Simulation summary

- Al4SiGe3O14 (R-3m): r2SCAN minimum optical phonon frequency ω_min at the Γ point (imaginary modes negative) -249.8 cm^-1, mean high-frequency relative permittivity 3.627, static refractive index n(0) averaged over directions 1.905, birefringence (ne − no) 0.022
- PtPd6Cu (Fm-3m): PBEsol minimum optical phonon frequency ω_min at the Γ point (imaginary modes negative) 97.21 cm^-1, λep 0.281, mean free path le of conduction electrons at room temperature 7.946 nm
- Cu3ScAl2O6 (C2/m): PET-OMAD-S (machine-learned potential) volume per atom 10.7 Å3/atom
- zinc indium selenide (ZnIn2Se4) (P-42m): LDA C13 39.97 GPa, C33 64.42 GPa, C44 32.49 GPa, Hill-averaged Poisson ratio 0.300, polycrystalline P-wave velocity 3.683 km/s, aggregate shear-wave velocity VS 1.968 km/s